Computed values

The reaction H(g) + CH3* → CH2* + H2(g) (abstraction by a radical) at a surface C atom at a step's edge on bilayer-stepped 4H-SiC(0001), otherwise H-saturated (a neighbouring C bears H, 2.62 nm² cell) was studied in transition-state theory on rev-vdW-DF2//r2SCAN+rVV10 (remark: r2SCAN+rVV10 missed its lab check on barriers), where its lg(r/s⁻¹) per free surface site, gas → TS, 1 Torr, 1100 °C equals 5.4 and its lg(r/s⁻¹) per free surface site, gas → TS, 1 Torr, 1350 °C equals 5.4.
Within transition-state theory on optB88-vdW//r2SCAN+rVV10, the reaction Hf(NMe2)4 → Hf(NMe2)3* + NMe2* (Hf(NMe2)4 = tetrakis(dimethylamido)hafnium) at a full inhibitor layer of acetic acid (bound by AcOH + OH* → C2H3O2* + H2O; 4.1 per nm²) on amorphous MoO3 with 4.1 × 10¹⁴ OH/cm² (model of Mo native oxide) (1.46 nm² cell, gas at 10 Pa) (remark: not checked against measurements; a lower path may exist; from a constrained structure, not a true saddle; includes a rearrangement of the surface; one patch of a glass that a learned potential made; other bonds change too; the reference layer relaxed to a lower form; with estimated vibrations) is found to have a log10 of the first-order rate constant for reaction of the adsorbed species, in s⁻¹, at 250 °C of 7.4.
Within DFT-HSE06, wurtzite AlN co-doped with 12.5% Mg and 12.5% Zr on the cation sublattice, with the dopants forming complete columns along the c axis (stress-free, Al36Mg6Zr6N48 cell) is found to have an open-circuit longitudinal sound velocity along the c axis of 9.46 km s⁻¹.
Within transition-state theory on optB88-vdW//r2SCAN+rVV10, the reaction BCl3 → BCl2* + Cl* on dried amorphous SiO2, with strained, exposed Si and 1.4 free OH per nm² (1.45 nm² cell, gas at 10 Pa) (remark: r2SCAN+rVV10 missed its lab check on sticking probabilities; one patch of a glass that a learned potential made; the product can fall back, so it assumes a further step that takes 1 s; the slab has a lower form) is found to have a lg(r_net / s⁻¹) per site, competing pathways excluded, T = 150 °C of 3.0, a lg(r_net / s⁻¹) per site, competing pathways excluded, T = 250 °C of 2.5, a lg(r_net / s⁻¹) per site, competing pathways excluded, T = 350 °C of 1.5 and a lg(r_net / s⁻¹) per site, competing pathways excluded, T = 450 °C of -0.4.